Computed values

pristine C54 TiSi₂(001), C atom (bonded to O and 2 C) of intact adsorbed acetylacetone (enol), adsorption density 0.64 nm⁻² by r2SCAN on r2SCAN+rVV10 geometries (remark: the thin slab distorts; the surface is metastable, as it has a lower form) → Bader charge of C (ground state) 0.50 e, Bader charge of C (with the core hole, counting its charge) -0.51 e, adsorbate's gain of Bader electrons with the core hole (which overstates the charge transfer) 0.73
formation of the CO⁺/Ru(CO)(NH₃)⁻ ion pair in electron collisions with free Ru(CO)₂(NH₃) molecules by CCSD(T)//ωB97X-D3(BJ) (remark: not checked against measurements; spin-contaminated) → thermochemical threshold energy at 0 K 15.20 eV
Ca/Si co-substituted AlN in the layered hexagonal phase, kept flat, with cation-site fractions of 16.7% and 16.7%, respectively, fully relaxed, single Al₃₂Ca₈Si₈N₄₈ SQS by HSE06 on r2SCAN+rVV10 geometries (remark: not checked against measurements) → highest filled level relative to the wurtzite phase's (aligned at the anions) 0.40 eV, lowest empty level relative to the wurtzite phase's (aligned at the anions) 0.14 eV
the gas-phase dissociative ionization e⁻ + SiHFCl2 → SiFCl2 + H⁺ + 2 e⁻ by B2GP-PLYP-D3(BJ)//ωB97X-D3(BJ) (remark: not checked against measurements) → thermochemical threshold energy at 0 K 17.50 eV
monoclinic (P21/c) ZrO2 with In on 3.12% of the cation sites and Nb on 3.12% of the cation sites, stress-free, one quasi-random Zr30InNbO64 cell by r2SCAN+rVV10 → mean static permittivity (at fixed strain) 20.2, lowest principal static permittivity (at fixed strain) 16.3, middle principal static permittivity (at fixed strain) 21.2, highest principal static permittivity (at fixed strain) 22.9
freestanding (011)-oriented monoclinic HfO₂ (P21/c) thin film with a thickness of 8 cation layers, 37 Å² surface cell with 1 O chemisorbed on each side of the slab in a peroxide configuration by r2SCAN+rVV10 (remark: not checked against measurements) → change from the bulk in the spacing between cation layers 1 and 2 (counted from the surface, mean of both faces) -13.1 %, change from the bulk in the spacing between cation layers 2 and 3 (counted from the surface, mean of both faces) 3.8 %, change from the bulk in the spacing between cation layers 3 and 4 (counted from the surface, mean of both faces) -1.6 %, change from the bulk in the spacing between cation layers 4 and 5 (counted from the surface, mean of both faces) 0.8 %
C4* (star) → CCC* + C* on NbSi₂(101̄2) (Si-terminated), star-C4: three bare carbon atoms around a fourth by harmonic transition-state theory on rev-vdW-DF2 (remark: this method missed its lab check on barriers; the surface itself rearranges) → log10 of the forward rate constant in s⁻¹ (200 °C) 4.1, log10 of the forward rate constant in s⁻¹ (300 °C) 5.8, log10 of the forward rate constant in s⁻¹ (400 °C) 6.9
α-cristobalite SiO2(101) with 4.9 single silanols per nm², N atom (in C4H12NOSi; bonded to 2 C and Si; accepting an H bond from O) of the adsorbed product of the step O-SiH2(NEt2)* + N2O → O-SiH(NEt2)(OH)* + N2 (earlier: SiH2(NEt2)2 binds at O-H and loses NEt2 as HNEt2), coverage 0.61 per nm² by r2SCAN ΔSCF on r2SCAN+rVV10 geometries (remark: not checked against measurements; the product may have lower forms) → core-level N 1s binding-energy shift (relative to N bonded to 2 C and Si in gaseous SiH2(NEt2)2) 0.47 eV, initial-state part of the N 1s shift (relative to N bonded to 2 C and Si in gaseous SiH2(NEt2)2) 1.03 eV, final-state (screening) part of the N 1s shift (relative to N bonded to 2 C and Si in gaseous SiH2(NEt2)2) -0.56 eV
SiCl₃F adspecies on the Si-terminated (011) surface of IrSi (cell axes b < a < c) by r2SCAN+rVV10//rev-vdW-DF2 (remark: the same calculation in rev-vdW-DF2 missed its lab check on binding energies) → harmonic free energy of adsorption at 10 Pa (200 °C) 0.70 eV, harmonic free energy of adsorption at 10 Pa (300 °C) 0.94 eV, harmonic free energy of adsorption at 10 Pa (400 °C) 1.17 eV
Si(100)-(2×1), with one NH2 and one H on each dimer, and every NH2 on the same side of the row, reaction N-H* + MgCp2 → N-Mg(C5H5)* + CpH (first ligand exchange), 1.18 nm² cell by r2SCAN+rVV10 (remark: not checked against measurements; a ligand has slipped in that state) → adsorption energy before reaction (negative if bound) -0.94 eV
gaseous HfCp2(OMe)2, name: bis(cyclopentadienyl)dimethoxohafnium by B2GP-PLYP-D3(BJ)//ωB97X-D3(BJ) (remark: not checked against measurements; more diffuse functions might bind the anion more; the ion is at best metastable) → adiabatic electron affinity -0.46 eV, anion vertical detachment energy 0.08 eV
the reaction MoH(Cp)* → MoH* + (Cp)* on Si-terminated Mo3Si(110) by harmonic transition-state theory on rev-vdW-DF2 (remark: this method missed its lab check on barriers) → log10 of the forward rate constant in s⁻¹ (200 °C) -11.2, log10 of the forward rate constant in s⁻¹ (300 °C) -6.9, log10 of the forward rate constant in s⁻¹ (400 °C) -3.9, log10 of the backward rate constant in s⁻¹ (300 °C, per site at unit coverages) 9.7
S at the Σ9 (114)[1-10] symmetric tilt grain boundary in bcc Mo, interstitial, 1.19 solute atoms per nm² by LAK + Landauer transport (remark: the same calculation in r2SCAN missed its lab check on pure metals' clean boundaries; may not be converged) → specific resistance added to the clean boundary's 0.119 fΩ m², specific resistance 1.08 fΩ m², mean electron reflection probability 56.1 %, Landauer conductance per area 0.5204 ×10¹⁵ S/m²
the aqueous reaction H2O + GeH(OH)2(GeH3) → GeH4 + GeH(OH)3, undissociated molecules at 1 mol/L in pure water, no explicit solvent by DLPNO-CCSD(T)/CBS//B3LYP-D4 plus ωB97M-V/SMD solvation (remark: checked against only a few measurements) → Gibbs energy of reaction at 25 °C -17.3 kJ/mol
amorphous In-Ga-Zn oxide (In:Ga:Zn = 5:1:3), In atom (bonded to 6 O; 2.58 Å from the defect) at an O vacancy holding two H (charge +2; as one H on metal and a hydroxyl; the missing O was bonded to 3 In and 1 Zn; nearest metals In at 2.0 Å, In at 2.5 Å, In at 2.6 Å, Zn at 2.6 Å and In at 3.6 Å) by r2SCAN (remark: not checked against measurements; a learned potential made the glass; without the cell's charged background, about 0.2 eV higher per unit of positive charge; with the core hole its sign may differ) → initial-state In 1s binding-energy shift (relative to its element's mean in the defect-free film) -0.10 eV, initial-state In 1s binding-energy shift (relative to the same atom without the defect) 0.32 eV
tetragonal tungsten disilicide (I4/mmm), randomly distributed substitutional Si on W sites, W-site fraction 10%, overall site fraction 3.2/100 by PBEsol → density of states at the Fermi level 0.22 states/(eV atom)
zinc-blende InP (F-43m), Al migration by the vacancy mechanism, path: the lowest for long-range travel, on In's site, paired with a vacancy of In, charge -3 by HSE06 (remark: the same calculation in r2SCAN missed its lab check) → lowest principal value of the saddle's elastic dipole less the ground state's orientation average (positive if it expands the crystal) -5.2 eV, middle principal value of the saddle's elastic dipole less the ground state's orientation average (positive if it expands the crystal) -3.4 eV, highest principal value of the saddle's elastic dipole less the ground state's orientation average (positive if it expands the crystal) 3.7 eV
w-AlN:Lu with Lu at 16.7% of cation sites, film orientation (0001), biaxial strain -1%, one Al₄₀Lu₈N₄₈ SQS, switching path: uniform, via layered hexagonal by r2SCAN (remark: not checked against measurements) → switching barrier 459.3 meV per formula unit, energy of the reversed state relative to the start, with the dopants left in place 3.5 meV per formula unit, spontaneous polarization (half the charge switched along c) 127.0 μC/cm²
wurtzite AlN (P63mc), As on N's site, charge +2, 2 unpaired electrons, no free-carrier scattering, 1e20 defects/cm³ by r2SCAN + T-matrix and Boltzmann transport (remark: this method missed its lab check on dopants that give free carriers; the defect's scattering is probably a little low; leaves out scattering by the defect's spin or reorientation; rough, as its electronic state depends on the k-points) → lattice thermal conductivity at 300 K (perpendicular to c) 80.3 W/(m K), lattice thermal conductivity at 300 K (along c) 94.1 W/(m K)
hexagonal tantalum disilicide (P6₂22), O atoms dispersed at random in the lattice interstices, c = 5.8/100 per lattice site by r2SCAN on PBEsol geometries (remark: the interstitials may not be on their most stable site) → density of states at the Fermi level 0.30 states/(eV atom)
CH₃NCH₂(ads) on TiN(100) with N/Ti termination by r2SCAN+rVV10//rev-vdW-DF2 (remark: the same calculation in rev-vdW-DF2 missed its lab check) → adsorption energy (negative if bound) -1.16 eV, formation energy (against CH4(g), NH3(g) and H2(g)) 2.33 eV
tetragonal (P42/nmc) ZrO2 with Al on 12.5% of the cation sites, Ge on 6.25% of the cation sites and compensating vacancies on 3.12% of the O sites, stress-free, one quasi-random Zr26Al4Ge2O62 cell by r2SCAN+rVV10 (remark: the tetragonal cell is distorted, and is tetragonal only on average) → effective coordination number of Al 4.4, mean bond length of Al 1.828 Å, effective coordination number of Zr 6.5, mean bond length of Zr 2.139 Å, effective coordination number of Ge 4.5, mean bond length of Ge 1.818 Å
excess Cu atom in non-crystalline GeO₂, in charge state +1, mean value across supercells by r2SCAN+rVV10 on r2SCAN geometries (remark: not checked against measurements; a learned potential made the glass) → barrier to migrate 10 Å from its lowest site 0.77 eV
polar orthorhombic Hf₀.₅Zr₀.₅O₂ (space group 29) with cation-site Y at 6.25% and compensating O vacancies on 1.56% of the O sublattice, Hf₁₅Zr₁₅Y₂O₆₃ SQS (one configuration), (111) film strained biaxially by -3%, collective polarization reversal, o-t-o path by r2SCAN+rVV10 → volume per cation site (at the transition state) 33.09 Å³, theoretical band gap (at the transition state) 4.1 eV